Computed values

Rh4As4Se3S [Cm, No. 8] by DFT (LDA) (remark: doubtful: it includes the strain energy of another functional's geometry) → E_f -0.61 eV atom⁻¹
TiAgSn [F-43m, No. 216] by PET-OMat-S (machine-learned potential) (remark: not the ground state) → E_f 0.07 eV atom⁻¹
WRu2Ni [P4/mmm] by MACE-MPA-0 (machine-learned potential) → modulus of rigidity (Hill average) 145.1 GPa, Young's modulus (Voigt–Reuss–Hill average) 377.8 GPa, elastic stiffness coefficient c11 502.2 GPa, elastic stiffness coefficient c12 213.9 GPa, elastic stiffness coefficient c13 255.2 GPa, elastic stiffness coefficient c33 406.6 GPa
Ba2Au [P-3m1], +1.5% shear strain between [11-20] and [0001] by hybrid DFT (HSE06) → calculated band gap 0.00 eV